Calculated properties

Q: What does rev-vdW-DF2 give for orthorhombic Ti2NbVO8 (Cmm2) (+3.6% strain applied along the [010] axis) (remark: doubtful: the average over energy may be far from the value at the Fermi level itself, and can even change the other way)?
A: The electronic density of states near the Fermi level (within about 0.4 eV) is 0.360 states/eV per atom and the spin polarisation of the electronic states near the Fermi level is 81.81 %.